We ran r²SCAN + T-matrix and Boltzmann transport on Ag on Al's site in wurtzite AlN [P63mc] (charge +1, 3 unpaired electrons, no free-carrier scattering, 1e20 defects/cm³, 300 K, relaxation-time approximation) (remark: this method missed its lab check on dopants that give free carriers; the defect's scattering is probably a little low; leaves out scattering by the defect's spin or reorientation) and found that its phonon frequency (below which 50% of the heat is carried) is 5.8 THz and its phonon mean free path (below which 50% of the heat is carried) is 66 nm.
We ran r²SCAN + T-matrix and Boltzmann transport on antimony on the selenium site in ZnSe (zinc(II) selenide) (defect charge -1, conc. 1E20 cm-3, temp. 300 K, relaxation-time approx., w/o free-carrier scattering) (remark: this method missed its lab check on dopants that give free carriers; the defect's scattering is probably a little low; the change in the bonds probably reaches beyond the atoms calculated) and found that its phonon frequency (below which 50% of the heat is carried) is 1.3 THz and its phonon mean free path (below which 50% of the heat is carried) is 110 nm.